crystal; system; theory; remark; log₁₀[k∞(100 °C)/(cm³ molec⁻¹ s⁻¹)]; log₁₀[k∞(200 °C)/(cm³ molec⁻¹ s⁻¹)]; log₁₀[k∞(300 °C)/(cm³ molec⁻¹ s⁻¹)]; log₁₀[k∞(400 °C)/(cm³ molec⁻¹ s⁻¹)]
gas-phase abstraction from Ta(CH₃)₃Cl₂ by atomic hydrogen to form Ta(CH₂)(CH₃)₂Cl₂ and H₂; -; transition-state theory with Eckart tunneling on r2SCAN-D4//ωB97X-D3(BJ); not checked against measurements; -10.2; -10.2; -10.1; -10.0
gas-phase ligand exchange Ru(Me-amd)2(CO)2 + SiH(CH3)3 → RuH(Me-amd)(CO)2 + Si(CH3)3(N(C(CH3)(NCH3))(CH3)); Me-amd: N,N'-dimethylacetamidinate; transition-state theory with Eckart tunneling on r2SCAN-D4//ωB97X-D3(BJ); "not checked against measurements; part of the path wasn't followed, so the barrier may be higher"; -30.8; -27.9; -26.0; -24.6
gas-phase abstraction Ru(chd)(CO)3 + O → Ru(cyclo[CH2CHCHCHCHCH])(CO)3 + OH; chd: 1,3-cyclohexadiene; transition-state theory with Eckart tunneling on PW6B95-D3(BJ)//ωB97X-D3(BJ); "not checked against measurements; in ωB97M-V at 300 °C it's limited by collisions, so only an upper bound; a far lower saddle may exist; overstated, as the saddle lies below the reactants; the pair may be trapped as a complex; a second search found a slower path, over a saddle"; -9.2; -9.2; -9.2; -9.1
the gas-phase ligand exchange SiH(N(CH3)2)3 + BH3 → SiH2(N(CH3)2)2 + BH2N(CH3)2; -; transition-state theory with Eckart tunneling on PW6B95-D3(BJ)//ωB97X-D3(BJ); "not checked against measurements; overstated, as the saddle lies below the reactants"; -9.2; -9.4; -9.9; -10.5
the gas-phase ligand exchange TaH3Cp2 + Al(CH3)3 → TaH2(CH3)Cp2 + AlH(CH3)2; -; transition-state theory with Eckart tunneling on ωB97M-V//ωB97X-D3(BJ); not checked against measurements; -32.3; -28.8; -26.5; -24.8
the gas-phase protolysis CrO2Cl2 + (CH3)3CNH2 → CrO2((CH3)3CNH)Cl + HCl; -; transition-state theory with Eckart tunneling on ωB97M-V//ωB97X-D3(BJ); this method missed its lab check on rates; -21.2; -20.0; -19.2; -18.6
the gas-phase protolysis WO(NH2)2F2 + NH3 → WO(NH2)3F + HF; -; transition-state theory with Eckart tunneling on CCSD(T)//ωB97X-D3(BJ); "the same calculation in ωB97M-V missed its lab check on rates; its basis overbinds saddles with such heavy atoms, so the barrier is probably too low"; -19.1; -17.9; -17.1; -16.5
metathesis reaction MoF₅ + SiH₂I₂ → MoF₄I + SiH₂FI in the gas phase; -; transition-state theory with Eckart tunneling on PW6B95-D3(BJ)//ωB97X-D3(BJ); not checked against measurements; -16.4; -16.2; -16.0; -15.9
insertion channel of the gas-phase SiF₂ + Ti(CH₃)Cl₃ reaction leading to Ti(SiClF₂)(CH₃)Cl₂; -; transition-state theory with Eckart tunneling on PBE0-D3(BJ)//ωB97X-D3(BJ); "the same calculation in ωB97M-V missed its lab check on rates; overstated, as the saddle lies below the reactants; may be far slower at low pressure"; -13.1; -13.4; -13.6; -13.7
abstraction reaction SiH₂I₂ + NH₂ → SiHI₂ + NH₃ in the gas phase; -; transition-state theory with Eckart tunneling on PW6B95-D3(BJ)//ωB97X-D3(BJ); -; -13.0; -12.9; -12.9; -12.8
metathesis reaction SnCl₂ + BBr₃ → SnBrCl + BBr₂Cl in the gas phase; -; transition-state theory with Eckart tunneling on PBE0-D3(BJ)//ωB97X-D3(BJ); "not checked against measurements; overstated, as the saddle lies below the reactants"; -12.8; -13.3; -13.6; -13.8
gas-phase proton-transfer reaction Ta(NH₂)₂Br₃ + NH₃ → Ta(NH₂)₃Br₂ + HBr; -; transition-state theory with Eckart tunneling on PW6B95-D3(BJ)//ωB97X-D3(BJ); the same calculation in ωB97M-V missed its lab check on rates; -19.0; -17.9; -17.1; -16.5